{"compound": "the gas-phase ion-pair formation e⁻ + Mo(CO)2(NH3) → Mo(CO)(NH3)⁻ + CO⁺ + e⁻", "method": "ωB97M-V//ωB97X-D3(BJ)", "remark": "not checked against measurements; the double hybrid and the other functionals disagree; a ground state's spin is unsure; spin-contaminated", "thermochemical threshold energy at 0 K [eV]": 15.35}
{"compound": "gaseous PH(NMe2)⁻", "system": "singlet, anion of: (dimethylamido)hydridophosphorus", "method": "ωB97X-D3(BJ)", "P-H distance (center to ligand) [Å]": 1.452, "P-N distance [Å]": 1.779, "H-P-N angle [degrees]": 97}
{"compound": "the reaction CHCCCH* → CHCCC* + H* on Mo(321)", "method": "RPBE//rev-vdW-DF2", "remark": "not checked against measurements", "reaction energy (each species adsorbed separately) [eV]": -0.17}
{"compound": "diamond cubic Si", "space_group": "Fd-3m", "system": "Fe on Si's site, charge 0, spin 2, about Cs symmetry, nucleus: Si with 4 Si at 2.35 to 2.36 Å, 5.94 Å from the atom with the most spin, mean of 2 alike", "method": "HSE", "remark": "the isotropic part lacks core polarization", "isotropic ²⁹Si hyperfine coupling a [MHz]": -3.65, "axial ²⁹Si hyperfine coupling b (A∥ = a + 2b) [MHz]": -0.67}
{"compound": "gas-phase reaction Rh(acac)(C4H6) → Rh(C4H6) + acac", "system": "C4H6: butadiene, acac: acetylacetonato", "method": "a collision-limit estimate on ωB97M(2)//PBE0-D3(BJ)", "remark": "not checked against measurements", "log10 of an upper bound on the high-pressure rate constant in s⁻¹ (200 °C)": -28.5, "log10 of an upper bound on the high-pressure rate constant in s⁻¹ (300 °C)": -19.8, "log10 of an upper bound on the high-pressure rate constant in s⁻¹ (400 °C)": -13.6}
{"compound": "oxygen vacancy in amorphous indium–zinc oxide (In:Zn atomic ratio 2:1)", "system": "Fermi energy at EC, chemical potential set by ½O2", "method": "HSE06 (relaxed in HSE06)", "remark": "a learned potential made the glass; not checked against measurements; some of its traps are shallow in r2SCAN, and may ionise in a larger cell", "standard deviation over sites of the formation energy (charge 0) [eV]": 0.43}
{"compound": "melt-quenched amorphous InGaZnO4 (quench rate 3 K/ps)", "system": "Zn atom (bonded to 4 O; 3.70 Å from the defect) at an O vacancy (charge +2; the missing O was bonded to 1 In, 1 Ga and 2 Zn; nearest metals Zn at 2.2 Å, In at 2.5 Å, Ga at 2.7 Å, Zn at 3.0 Å and In at 3.5 Å)", "method": "LAK on r2SCAN geometries", "remark": "such values missed their lab check; a learned potential made the glass; includes a lasting rearrangement of the glass", "quadrupole coupling C_Q of ⁶⁷Zn [MHz]": 28.0}
{"compound": "gas-phase reaction RhCl(CO)2 → Rh(CO)2 + Cl", "method": "r2SCAN-D4//PBE0-D3(BJ)", "remark": "not checked against measurements", "reaction enthalpy at 298 K [kJ/mol]": 373.0}
{"compound": "vacancy-compensated La-doped Pca2₁ ZrO2, La on 6.25% of cation sites and vacancies on 1.56% of O sites", "system": "one Zr30La2O63 quasi-random supercell as a single-domain (001) film, equibiaxial strain of -1%, Voigt axes set with 1 on the long axis and 3 on the polarization vector counted from the fluorite structure", "method": "GGA-PBEsol", "remark": "not checked against measurements", "piezoelectric constant e33 [C/m²]": -1.32, "piezoelectric constant e31 [C/m²]": -1.05, "piezoelectric constant e32 [C/m²]": -1.78, "piezoelectric constant e15 [C/m²]": -0.16, "piezoelectric constant e24 [C/m²]": 0.80}
{"compound": "a-In–Ga–Zn–O with cation ratio In:Ga:Zn = 2:1:3", "system": "O vacancy (charge +1; the missing O was bonded to 2 In, 1 Ga and 1 Zn; nearest metals In at 1.9 Å, Zn at 2.2 Å, Ga at 2.3 Å, In at 2.8 Å and Zn at 3.7 Å)", "method": "r²SCAN", "remark": "not checked against measurements; a learned potential made the glass; this form is never the stable one in HSE06", "standard deviation of the whole ESR pattern from In, Ga and H hyperfine splittings [mT]": 265.7, "standard deviation of the whole ESR pattern from In, Ga and H hyperfine splittings (without the nucleus that adds most) [mT]": 19.0, "participation ratio of the spin (as a share of a cell of about 160 atoms)": 0.060}
{"compound": "decomposition of adsorbed CCCC to adsorbed CCC and adsorbed atomic carbon on Si-terminated Mo3Si(110)", "method": "harmonic transition-state theory on r2SCAN+rVV10//rev-vdW-DF2", "remark": "the same calculation in rev-vdW-DF2 missed its lab check on barriers", "log10 of the forward rate constant in s⁻¹ (200 °C)": -7.6, "log10 of the forward rate constant in s⁻¹ (300 °C)": -3.9, "log10 of the forward rate constant in s⁻¹ (400 °C)": -1.2, "log10 of the backward rate constant in s⁻¹ (300 °C, per site at unit coverages)": 5.0}
{"compound": "Al(N(CH3)2)2Cp adsorbed on Al-terminated Al3Ta(110)", "method": "optB88-vdW//rev-vdW-DF2", "remark": "the same calculation in rev-vdW-DF2 missed its lab check", "formation energy (against Al(N(CH3)2)2Cp(g)) [eV]": -3.08, "formation energy (against Al(s), CH4(g), NH3(g) and H2(g)) [eV]": 5.84}
{"compound": "gaseous GeMeI2", "system": "name: diiodo(methyl)germanium", "method": "r2SCAN-D4//ωB97X-D3(BJ)", "remark": "not checked against measurements", "vertical ionization energy [eV]": 7.96, "adiabatic ionization energy [eV]": 7.26, "adiabatic electron affinity [eV]": 2.94}
{"compound": "scission of C2H2* into CHC* and H* on γ-TiAl(110) terminated by Al", "method": "harmonic transition-state theory on r2SCAN+rVV10//rev-vdW-DF2", "remark": "the same calculation in rev-vdW-DF2 missed its lab check on barriers; the slab's lower magnetic state isn't used", "log10 of the forward rate constant in s⁻¹ (200 °C)": 8.4, "log10 of the forward rate constant in s⁻¹ (300 °C)": 9.3, "log10 of the forward rate constant in s⁻¹ (400 °C)": 9.9, "log10 of the backward rate constant in s⁻¹ (300 °C, per site at unit coverages)": 5.3, "log10 of the reaction probability per collision from the gas (300 °C)": 0.0}
{"compound": "reaction WO2Cl2(g) + 5/2 Si2H6(g) → WSi2(s) + SiCl2(g) + 2 SiO(g) + 15/2 H2(g)", "method": "ωB97M(2) with measured sublimation enthalpies and rev-vdW-DF2's formation energy of the solid", "remark": "the same calculation in ωB97M-V missed its lab check", "reaction enthalpy at 298 K [eV]": 1.36}
{"compound": "amorphous SiO2 with 4.1 OH per nm²", "system": "etch step (*O)2SiCl2 + HCl(g) + H2O(g) → (*O)SiCl3 + *OH + H2O(g) (HCl breaking the Si-O back bond, with H2O as the proton's relay; once the site has reacted with 1 HCl), at the Si that starts bonded to O at 1.60, O at 1.61, Cl at 2.02 and Cl at 2.04 Å, whose 1.61 Å bond breaks, 1.45 nm² cell", "method": "HSE06-D3(BJ)//r2SCAN+rVV10 with a CCSD(T) cluster correction", "remark": "r2SCAN+rVV10 missed its lab check on barriers; one patch of a glass that a learned potential made; one site of one small amorphous model; the surface is metastable, as it has a lower form", "activation barrier (from the adsorbed state) [eV]": 1.08, "transition-state energy (relative to the separated reactants) [eV]": 0.09, "reverse barrier (from the adsorbed products) [eV]": 0.59, "overall barrier (largest rise from any state to a later one, desorption included) [eV]": 1.08}
{"compound": "Ca3Sn2O7", "space_group": "No. 36", "method": "DFT-LDA", "remark": "this method missed its lab check", "computed band gap [eV]": 3.03}
{"compound": "a-In–Ga–Zn–O with cation ratio In:Ga:Zn = 5:1:3", "system": "O atom (neighbours Zn at 1.97 Å (which has 4 O), In at 2.11 Å (5 O), In at 2.16 Å (6 O), In at 2.52 Å (6 O)), melt-quench model no. 1, without defects, 1 eV smearing, energy calibration from the experimental ZnO peak position", "method": "r2SCAN with half a core hole", "remark": "such values missed their lab check; a learned potential made the glass", "onset of the O K-edge absorption (where the cross-section reaches 0.25 Mb) [eV]": 531.43, "centroid of the O K-edge absorption (over 528 to 548 eV) [eV]": 538.36, "peak energy of the O K-edge absorption (1st of 4 peaks) [eV]": 533.1, "peak energy of the O K-edge absorption (2nd of 4 peaks) [eV]": 535.9, "peak energy of the O K-edge absorption (3rd of 4 peaks) [eV]": 540.0, "peak energy of the O K-edge absorption (4th of 4 peaks) [eV]": 545.5}
{"compound": "Hf(NMe2)4 adsorbed on chlorinated monoclinic HfO2(-111), with 2.3 terminal Cl and 6.9 bridging Cl per nm²", "system": "molecularly adsorbed at 0.76 per nm²", "method": "r2SCAN+rVV10", "shortest nonbonded distance from adsorbate Hf to surface Cl [Å]": 4.03, "largest change in Hf-N bond length on adsorption [Å]": 0.013, "largest change in C-N bond length on adsorption [Å]": -0.010}
{"compound": "cyclo[CH(SiH3)CHCHCHCH] adsorbed on Si/Ti-terminated C54-TiSi2(131) (axes a < b < c)", "method": "rev-vdW-DF2", "shortest bond from adsorbate Si to surface Ti [Å]": 2.62, "shortest bond from adsorbate H to surface Ti [Å]": 1.83, "shortest bond from adsorbate C to surface Ti [Å]": 2.24, "shortest bond from adsorbate C to surface Si [Å]": 1.93, "longest Si-H bond length within the adsorbate [Å]": 1.69, "Si-C bond length within the adsorbate [Å]": 1.94}
{"compound": "gaseous TaCl2(NEtMe)", "system": "name: dichloro(ethylmethylamido)tantalum", "method": "ωB97M-V//ωB97X-D3(BJ)", "remark": "not checked against measurements; a ground state's spin is unsure; spin-contaminated", "adiabatic electron affinity [eV]": 0.81}
{"compound": "dissociative electron capture by gaseous HCHO to give CH2 + O⁻", "method": "CCSD(T)//ωB97X-D3(BJ)", "remark": "not checked against measurements", "thermochemical threshold energy at 0 K [eV]": 6.22}
{"compound": "amorphous Al2SiO5", "system": "reaction Al-O + H2O → Al-OH + H-O of one molecule with one Al-O bond, at one 1.7 Å bond picked for a low transition state and for a low product, with the attacked Al bonded to 4 O, and the leaving O to 2 Al at an angle of 126° to the bond", "method": "r2SCAN on r2SCAN+rVV10 geometries", "remark": "the same calculation in r2SCAN+rVV10 missed its lab check on reaction energies; a learned potential made the glass; other bonds change too; the search is unsure in glasses with a metal; the attacked bond doesn't fully break", "reaction energy (from the free gas and the empty glass, negative if favourable) [eV]": -1.63}
{"compound": "P42/nmc Hf0.5Zr0.5O2 containing 6.25 cation% Sc, compensating O vacancies on 1.56% and further uncompensated O vacancies on 3.12% of the O sites", "system": "unstressed, disorder represented by a single Hf15Zr15Sc2O61 quasirandom cell", "method": "r²SCAN", "remark": "not checked against measurements", "shortest edge of the pseudocubic cell [Å]": 5.077, "middle edge of the pseudocubic cell [Å]": 5.081, "longest edge of the pseudocubic cell [Å]": 5.186}